Simulation summary

When monoclinic CuNaO2 in C2/m (temperature: 300) is calculated with Boltzmann equation in r2SCAN+U, the r2SCAN+U BTE lattice thermal conductivity κ_lat at 300 K, averaged over x, y and z is 18.95 W/m-K, the lattice thermal conductivity κ_l along the lowest-conductivity direction, calculated with r²SCAN+U at 300 K is 5.62 W/m-K, the κ_lat anisotropy (most conductive over least conductive direction) at T = 300 K calculated with r2SCAN+U is 7.3, the mean phonon Γ/ω (r2SCAN+U, 300 K) is 1.8 % and the wave-like tunneling fraction of the lattice thermal conductivity at 300 K from the Boltzmann transport equation with r2SCAN+U is 1.17 %.
We ran DFT-HSE06 on tetragonal BiHMgSr in P4/nmm and found that its formation energy is -0.69 eV per atom.